Simulation summary

DFT (r2SCAN) predicts that Co substituting for W at the (211) twin boundary in C11b WSi2 (substituting on the most compressed W site, one solute atom per 0.85 nm²) (remark: not checked against measurements) has a segregation energy from a substitutional site in bulk WSi2 (negative if bound) of -0.45 eV.